Simulation summary

compound & functional & remark & ΔH$_{rxn}$(298 K) [eV] \\
\hline
Mo(s) formation from Mo(PF$_{3}$)$_{6}$(g) and 18 CH$_{3}$CH$_{2}$OH(g) with 18 CH$_{3}$CHO(g), 6 PH$_{3}$(g) and 18 HF(g) as by-products & ωB97M-V with measured sublimation enthalpies & this method missed its lab check & 24.86 \\